crystal & system & method & remark & BE of occupied level 10 (levels counted from the highest, degeneracies grouped) [eV] & BE of occupied level 11 (levels counted from the highest, degeneracies grouped) [eV] & BE of occupied level 12 (levels counted from the highest, degeneracies grouped) [eV] \\
\hline
gaseous COBr2 & name: carbonyl bromide & G0W0@ωB97X-D3(BJ)//ωB97X-D3(BJ) & not checked against measurements & 25.4 & 26.4 & 34.3 \\